HISS run on near-interfacial Ag_i defect in an a-HfO2/a-In3GaZn2O8 stack, 0.5 Å into the amorphous In3GaZn2O8 from interface 2, bonded to 4 O at charge +3, bonded to 3 O + 1 Zn at charge +1 (remark: one site in one model; shallow levels aren't counted; includes a wider rearrangement of the stack) finished: equilibrium charge state for E_F = E_VBM of a-In3GaZn2O8 = 3 e, q at E_F = E_CBM of amorphous In3GaZn2O8 = 1 e
TASK run on O-vacancy defect near the interface of an amorphous Al2O3 film on amorphous In3GaZn2O8, distance from interface 2 into the amorphous Al2O3: 0.4 Å (remark: one site in one model; shallow levels aren't counted; a nearby site is lower; a lower state of another sort isn't counted; includes a wider rearrangement of the stack; a lower structure may be missing) finished: equilibrium charge state for E_F = E_VBM of a-In3GaZn2O8 = 2 e, q at E_F = E_CBM of amorphous In3GaZn2O8 = 0.00 e